| crystal | symmetry | case | theory | enthalpy of formation [eV atom⁻¹] |
|---|---|---|---|---|
| Sn3S5Se | Cm | sheet, 1 layer | PBE+D3(BJ) | -0.42 |
| BPC2 | P2221 | - | PET-OMat-S (machine-learned potential) | 0.19 |
| CsTlF3 | Fm-3m | - | LDA | -2.40 |
| InAlTe2 | P-6m2 | - | rev-vdW-DF2 | -0.32 |